Compound, Space group, Method, Atomic volume [Å^3/atom]
La6Mg23Si, Fm-3m, r2SCAN, 26